At the vdW-DF3-opt2 level, SnTe2 [P63/mmc] (remark: without LO-TO splitting) shows an ω_max(Γ) of 129 1/cm.